Calculated properties

Crystal & Case & Method & Remark & Mean length of the stretching bonds [Å] \\
\hline
OH-terminated α-cristobalite SiO$_2$(101) with 4.9 single Si-OH groups per nm² & band of the Si-O stretch of OH bonded to Si (mixed with the rock of CH3 bonded to C; motion of the slab's own bonds; the higher in wavenumber of 2 such; 2 modes per cell) at the reacting site after the step O-SiMe3* + ZnEt2 → O-ZnEt* + SiMe3Et (earlier: SiMe3(NMe2) binds at O-H and loses NMe2 as HNMe2), in-plane cell area of 1.6 nm² & rev-vdW-DF2 & the product may have lower forms & 1.643 \\